crystal  space group  theory  volume [Å³ per atom]
AuGaO<sub>2</sub>  P6<sub>3</sub>/mmc, no. 194  r2SCAN  12.1